nitrogen-containing SiO2 on the (001) surface of silicon, Si atom (bonded to 1 H at 1.51 Å, 1 O at 1.64 Å and 2 Si at 2.34 Å; bonded to the added H; 1.3 Å into the Si from the interface) at a regular Si-Si bond with added 2 H (charge 0; 1.3 Å into the Si from the interface) in a stack
functional: HSE06 ΔSCF
remark: atoms' shifts narrowly missed their lab check; one small model of the interface; the frozen core made Si's shifts 12% too large in test molecules
Si 2p CLS vs. the average BE inside defect-free Si: 1.24 eV

diamond cubic silicon (#227), Sb_Si–N_Si, charge 0, atom: Si with 1 N at 1.83 Å and 3 Si at 2.34 to 2.44 Å, 1.8 Å from the defect
functional: HSE06 ΔSCF on r2SCAN geometries
remark: such values missed their lab check; one k-point can split like atoms by about 0.3 eV; the frozen core may make Si's shifts 10 to 20% too large
change in silicon 2p binding energy from its perfect-crystal value: 0.95 eV

model 2 of a 4H-SiC slab with SiO2-covered polar surfaces, Si atom (bonded to 3 C at 1.88 to 1.89 Å; 0.0 Å from the defect's centre; 0.8 Å into the 4H-SiC from the interface at the Si face (0001) of 4H-SiC) at a Si dangling bond (backed by three C) (charge 0; spin moment 1 μB; 0.8 Å into the 4H-SiC from the interface at the Si face (0001) of 4H-SiC) in a stack
functional: r2SCAN ΔSCF on HSE06 geometries
remark: atoms' shifts narrowly missed their lab check; one small model of the interface; the mean of any spin-split line; the frozen core made Si's shifts 12% too large in test molecules
Si 2p core-level shift (CLS) referenced to the same atom in the defect-free cell: -0.02 eV

4H-silicon carbide, Va_Si–Va_C, 4H polytype, charge -2, on the Si site with 4 C at 1.88 to 1.89 Å and the C site with 4 Si at 1.88 to 1.90 Å, atom: Si with 3 C at 1.88 Å, 1.9 Å from the defect
functional: PBEsol ΔSCF on r2SCAN geometries
remark: such values missed their lab check; the frozen core may make Si's shifts 10 to 20% too large; less sure, as charge may have moved towards the hole
Si 2p XPS chemical shift vs. the equivalent site in the defect-free crystal: -0.61 eV
Si 2p XPS chemical shift vs. the mean of all silicon sites in the defect-free crystal: -0.63 eV